Computed values

compound  symmetry  system  measured  theory  result
monoclinic Au1 Ba2 In3  #8  under 2 GPa pressure  -  PET-OMat-S (machine-learned potential)  volume 30.3 Å³ per atom
trigonal As4 Ga3 In3 Sb2  #156  -  -  r2SCAN meta-GGA  formation energy -0.31 eV per atom
K2Li4PSb  Pmm2  -  -  HISS  bulk modulus 21 GPa
cubic B1 Ru3 Ti1  #221  -  -  r²SCAN+rVV10  volume 13.1 Å³ per atom
rhombohedral AlN (aluminum nitride)  #160  +1.6% [0001] uniaxial strain  unstrained AlN (wurtzite, P63mc): band gap 6.2 eV (298 K)  rSCAN  calculated band gap 4.46 eV
cubic F6 Sn1 Sr1  #225  -  -  TASK  mean electron effective mass 1.02 electron masses
orthorhombic Ca2 P1  #58  -  -  WC  density of states within about 0.2 eV of the Fermi level 0.953 states/eV per atom
monoclinic Hf1 Pt3 S3 Se5  #6  -  -  vdW-DF3-opt1  formation energy -0.65 eV per atom
rhombohedral O8 Sr3 Ta2  #166  -  -  r2SCAN meta-GGA  mean electron effective mass 0.44 electron masses
tetragonal Al1 Cu1 Ru2  #123  -  -  PET-OMAD-S (machine-learned potential)  formation energy -0.07 eV per atom
Ga7Sb5As2  R3m  -  -  HSE06 hybrid DFT  formation energy -0.28 eV per atom
monoclinic As1 Ga1 In5 P1 Sb4  #8  -  -  r2SCAN meta-GGA  volume 31.3 Å³ per atom